Calculations on a Si dopant on an Al site in α-aluminum(III) oxide (charge +1) with HSE06 yield a distance between Si and its 3 nearest O neighbours of 1.76 Å, a Si–O stretching force constant for the 3 nearest O neighbors of 7.3 eV/Å², an interatomic distance r between Si and its 4th–6th closest O atoms of 1.87 Å and a radial spring constant between silicon and the 4th to 6th closest oxygen atoms of 1.3 eV/Å².

With r²SCAN, we obtain for a Si dopant on a Hf site in monoclinic hafnium(IV) oxide (space group P2_1/c) (neutral, Si relaxed off the site) a silicon–oxygen separation for the 4th closest O in the combined coordination environment of Si and its unrelaxed site of 1.73 Å, a radial force constant for the 4th shortest Si–O contact (counting O atoms neighbouring Si or its unrelaxed site) of 10.3 eV/Å², a silicon–oxygen separation for the 5th closest O in the combined coordination environment of Si and its unrelaxed site of 2.66 Å, a radial force constant for the 5th shortest Si–O contact (counting O atoms neighbouring Si or its unrelaxed site) of -3.2 eV/Å², a silicon–oxygen separation for the 6th closest O in the combined coordination environment of Si and its unrelaxed site of 2.79 Å and a radial force constant for the 6th shortest Si–O contact (counting O atoms neighbouring Si or its unrelaxed site) of -2.7 eV/Å².

With r²SCAN, we obtain for a Si dopant on a Ge site in rutile germanium(IV) oxide (neutral) a distance between Si and its 4 nearest O neighbours of 1.80 Å, a Si–O stretching force constant for the 4 nearest O neighbors of 5.2 eV/Å², an interatomic distance r between Si and its 5th–6th closest O atoms of 1.85 Å and a radial spring constant between silicon and the 5th to 6th closest oxygen atoms of 1.3 eV/Å².

Calculations on a Si dopant on a Be site in α-beryllium monoxide (neutral) with HSE06 yield a distance between Si and its 2 nearest O neighbours of 1.72 Å, a Si–O stretching force constant for the 2 nearest O neighbors of 13.5 eV/Å², a distance between Si and its 3rd closest O neighbor of 1.75 Å, a Si–O bond-stretching force constant k (3rd closest O atom) of 10.8 eV/Å², a Si–O distance (4th nearest O atom) of 1.84 Å and a spring constant along the line from silicon to the 4th closest oxygen atom of 2.6 eV/Å².

With PBEsol, we obtain for Si on Ga's site in beta-Ga2O3 (space group C2/m) (tetrahedral Ga site, charge +1) a distance between Si and its nearest O neighbour of 1.66 Å, a radial force constant of the shortest Si–O pair of 19.6 eV/Å², a Si–O distance (2nd to 3rd nearest O atoms) of 1.66 Å, a k_stretch(Si–O) for the 2nd–3rd closest O atoms to Si of 18.5 eV/Å², a Si–O distance (4th nearest O atom) of 1.67 Å and a spring constant along the line from silicon to the 4th closest oxygen atom of 16.8 eV/Å².